DFT results

| Formula | Space group | Case | Functional | Remark | Result |
|---|---|---|---|---|---|
| CrRh₃ | I4/mmm, #139 | - | PBEsol+DMFT | - | long-time d-shell moment in the paramagnet (maximum over sites) 1.532 Bohr magnetons; largest instantaneous d-electron local moment 2.575 Bohr magnetons; m*/m_band 2.101 |
| AgCuAl6 | Fm-3m | Co substituting for Cu, 1 in 4 | PBEsol+DMFT | - | long-time d-shell moment in the paramagnet (maximum over sites) 0.229 Bohr magnetons; largest instantaneous d-electron local moment 1.408 Bohr magnetons |
| CuO₃Si | Pmma, #51 | Pt_Cu defect, 1/6 substitution | PBEsol+DMFT | not the ground state | long-time d-shell moment in the paramagnet (maximum over sites) 0.869 Bohr magnetons; largest instantaneous d-electron local moment 0.941 Bohr magnetons |
| Rh2AgAuP4O16 | C2/m | - | PBEsol+DMFT | - | long-time d-shell moment in the paramagnet (maximum over sites) 0.032 Bohr magnetons; largest instantaneous d-electron local moment 1.067 Bohr magnetons |
| CoPTa₄ | I422, #97 | neutral Vac_P defect, supercell of 24 atoms | PBEsol+DMFT | - | long-time d-shell moment in the paramagnet (maximum over sites) 0.153 Bohr magnetons; largest instantaneous d-electron local moment 1.460 Bohr magnetons |
| CMn₂Sc₂Si₂ | I4/mmm, #139 | neutral Scᵢ defect, supercell of 35 atoms | PBEsol+DMFT | - | long-time d-shell moment in the paramagnet (maximum over sites) 0.585 Bohr magnetons; largest instantaneous d-electron local moment 1.959 Bohr magnetons |
| Hf4Ti15MnNb4N24 | I4mm | - | PBEsol+DMFT | - | long-time d-shell moment in the paramagnet (maximum over sites) 4.477 Bohr magnetons; largest instantaneous d-electron local moment 4.539 Bohr magnetons |
| epsilon-Ti2N | P42/mnm | - | PBEsol+DMFT | - | long-time d-shell moment in the paramagnet (maximum over sites) 0.049 Bohr magnetons; largest instantaneous d-electron local moment 1.562 Bohr magnetons; m*/m_band 1.189 |